The reaction O-H* + Ru(EtCp)(dmpd) → O-Ru(EtCp)* + Hdmpd (Ru(EtCp)(dmpd) = (2,4-dimethylpentadienyl)(ethylcyclopentadienyl)ruthenium) at a full inhibitor layer of trimethoxy(propyl)silane (bound by Si(nPr)(OMe)3 + H* → SiC5H13O2* + CH4O; 2.8 per nm²) on a-SiO$_2$ slab with 4.1 surface OH per nm² (at a gas pressure of 10 Pa, in a 1.45 nm² simulation cell) was studied in transition-state theory on rev-vdW-DF2//r²SCAN+rVV10 (remark: not checked against measurements; from a constrained structure, not a true saddle; one patch of a glass that a learned potential made; the final products' energy is unknown; the slab has a lower form; with estimated vibrations), where its log10 of the net rate per site in s⁻¹, ignoring competing reactions (150 °C) equals -45.8, its log10 of the net rate per site in s⁻¹, ignoring competing reactions (250 °C) equals -37.4 and its log10 of the net rate per site in s⁻¹, ignoring competing reactions (350 °C) equals -31.6.